Calculated properties

## LiBO2 (lithium metaborate) (space group P21/c, #14), neutral B vacancy (V_B), vs. pure elements, 32 atoms/cell
r2SCAN+rVV10 results
remark: doubtful: it includes the strain energy of another functional's geometry
formation energy: 9.7 eV